## high-temperature BaGeO<sub>3</sub> (001)/tetragonal CuGaTe<sub>2</sub> (110) junction
r2SCAN+rVV10 results
work of separation W<sub>sep</sub>: 0.37 J m⁻²
shortest film–substrate distance: 1.93 Å
dipole-induced potential shift at the interface: -1.60 eV

## monoclinic TiS<sub>3</sub> (001)/cubic HfO<sub>2</sub> (110) junction
r2SCAN+rVV10 results
work of separation W<sub>sep</sub>: 0.66 J m⁻²
shortest film–substrate distance: 2.87 Å
dipole-induced potential shift at the interface: -0.61 eV

## tetragonal Ta<sub>3</sub>B<sub>2</sub> (100)/TaN (10-10) [P-6m2] junction
r2SCAN+rVV10 results
work of separation W<sub>sep</sub>: 3.50 J m⁻²
shortest film–substrate distance: 1.97 Å
contact potential V<sub>c</sub>: -1.14 eV

## Fm-3m HfN(100) on Fm-3m ThSe(100)
r2SCAN+rVV10 results
work of separation W<sub>sep</sub>: 1.20 J m⁻²
shortest film–substrate distance: 2.79 Å
contact potential V<sub>c</sub>: -0.56 eV